{"compound": "Np2Rh3Ir3", "space_group": "Pmmm", "method": "r²SCAN", "ρλ along the worst axis [×10⁻¹⁶ Ω m²]": 13.5}
{"compound": "Fr3Sb2Br9", "space_group": "P-3m1", "method": "r2SCAN+rVV10 shifted to the HSE06 gap", "theoretical E_onset − E_g [eV]": 0.05, "absorption threshold for vertical transitions at α = 10 μm⁻¹ [eV]": 2.77, "direct contribution to the absorption coefficient at 589 nm [per μm]": 0.00, "ideal solar cell efficiency for a 0.5 μm thick absorber with direct absorption only [%]": 12.6}
{"compound": "NbMnSn4", "space_group": "P6222", "method": "r²SCAN", "principal component of the electric field gradient at the niobium site [×10²¹ V/m²]": -4.82, "quadrupole asymmetry parameter for niobium": 0.63, "Nb quadrupolar coupling constant C_Q (absolute value) [MHz]": 37.3, "highest Nb NQR frequency [MHz]": 6.02, "principal component of the electric field gradient at the manganese site [×10²¹ V/m²]": -6.46, "quadrupole asymmetry parameter for manganese": 0.09}
{"compound": "Ag7CrF12", "space_group": "R-3", "method": "r2SCAN+U", "Ag 4d electron count per atom (filled states)": 9.7, "occupied Ag 4d band center relative to the Fermi level [eV]": -1.95, "Cr 3d electron count per atom (filled states)": 3.9, "occupied Cr 3d band center relative to the Fermi level [eV]": -2.70, "F 2p electron count per atom (filled states)": 5.7, "occupied F 2p band center relative to the Fermi level [eV]": -4.03}
{"compound": "Y5Rh2Cu", "space_group": "I4/mcm", "method": "r²SCAN", "Y 4d contribution to N(E_F) in states per eV per Y atom": 0.72, "Rh 4d contribution to N(E_F) in states per eV per Rh atom": 0.20, "Cu 3d contribution to N(E_F) in states per eV per Cu atom": 0.071}
{"compound": "AgAu15In4", "space_group": "P4/mmm", "method": "r²SCAN", "ε_2^inter(0.5 eV)": 60, "ε_2^inter(0.75 eV)": 32, "ε_2^inter(1 eV)": 13, "ε_2^inter(1.25 eV)": 9.0, "ε_2^inter(1.5 eV)": 9.9, "ε_2^inter(2 eV)": 7.8}
{"compound": "AgAlTeS", "space_group": "Cc", "method": "HSE", "theoretical band gap E_g [eV]": 2.43}
{"compound": "Pr2SmN3", "space_group": "P-3m1", "method": "r²SCAN", "m_n* parallel to the (001) plane [m0]": 0.12, "electron effective mass along [001] [m0]": 0.11}